Simulation summary

At the r2SCAN ΔSCF on r2SCAN+rVV10 geometries level, a Xe atom (no bond to the surface) of reacted XeF2 (split into Xe (with no bond to the surface) and 2 × F (on Mg)) on clean MgO(100) slab (adsorbate coverage of 0.71 per nm²) (remark: its lab check passed, but had no case like this; other products may be lower) shows an EB(Xe 3d5/2) (adsorbate-free surface E_vac = 0, calibrated to one experimental line) of 675.17 eV. According to r2SCAN ΔSCF on r2SCAN+rVV10 geometries, a Xe atom (no bond to the surface) of reacted XeF2 (split into Xe (with no bond to the surface) and 2 × F (on La)) on hydroxylated hexagonal La2O3(0001), with 10.0 OH per nm² (coverage 0.83 per nm²) (remark: its lab check passed, but had no case like this; one of several forms of this termination; the surface is metastable, as it has a lower form; other products may be lower; a little less sure, as it converged slowly) has an EB(Xe 3d5/2) (adsorbate-free surface E_vac = 0, calibrated to one experimental line) of 674.68 eV.